Simulation summary

| Compound | Space group | Case | Method | Remark | Surface energy [J/m²] |
|---|---|---|---|---|---|
| C1 Hf1 N4 Zr4 | Imm2 | (010)-oriented surface, 6.8 Å film | HSE03 | doubtful: it includes the strain energy of another functional's geometry | 1.55 |